Simulation summary

DFT (PBE) gives Rb<sub>2</sub>CdHgF<sub>6</sub> (Fm-3m, No. 225) (remark: doubtful: the cell and its end members may not have kept one structure) an energy of mixing from RbCdF3 and RbHgF3 in the Pm-3m structure of 2.018 meV/atom.